DFT results

[MACE-MPA-0 (machine-learned potential)] full-Heusler MnRu2Sb: volume per atom = 15.1 Å³/atom
[SevenNet-l3i5 (machine-learned potential)] VMn2Zn (space group P4/mmm, tetragonal) (remark: doubtful: it relaxed to a cell whose proportions differ from the given one's by over 8%): volume per atom = 12.4 Å³/atom
[r2SCAN] Co3GaAl2In (space group C2/m, monoclinic): volume per atom = 13.8 Å³/atom
[PET-OMAD-S (machine-learned potential)] Sc3RuPt2 (space group P4/mmm, tetragonal): volume per atom = 16.7 Å³/atom